Simulation summary

Calculations on Bi4Sb4TeSe11 in Pm with RPBE+D3 (remark: doubtful: it includes the strain energy of another functional's geometry) yield an energy of mixing ΔE_mix (reference states: BiSbTe3 and BiSbSe3, both in space group C2/m) of -4.357 meV/atom.